Formula; Case; Theory; Remark; Result
Ge(100)-2×1:H, with a single H on every dimer atom; reaction Ge-H* + HfCl4 → Ge-Cl* + HfHCl3, slab cell with a surface area of 1.28 nm²; r2SCAN+rVV10; -; "Ge-Cl distance at the transition state (a bond that the reaction forms) 2.43 Å; Hf-H distance at the transition state (a bond that the reaction forms) 1.88 Å; Ge-H distance at the transition state (a bond that the reaction breaks) 2.07 Å; Hf-Cl distance at the transition state (a bond that the reaction breaks) 2.57 Å; lower bound on the transition state's imaginary frequency 52 cm-1; zero-point correction to the transition-state energy (relative to the separated reactants) -0.01 eV"
Si0.5Ge0.5(100)(2×1) at 1 ML H coverage (one H on each dimer atom); reaction Ge-H* + SiH3Cl → Ge-Cl* + SiH4, slab cell with a surface area of 1.22 nm²; r2SCAN+rVV10; one random arrangement of the alloy; "Ge-Cl distance at the transition state (a bond that the reaction forms) 2.90 Å; Si-H distance at the transition state (a bond that the reaction forms) 1.57 Å; Ge-H distance at the transition state (a bond that the reaction breaks) 1.78 Å; Si-Cl distance at the transition state (a bond that the reaction breaks) 2.76 Å; lower bound on the transition state's imaginary frequency 128 cm-1; zero-point correction to the transition-state energy (relative to the separated reactants) 0.00 eV"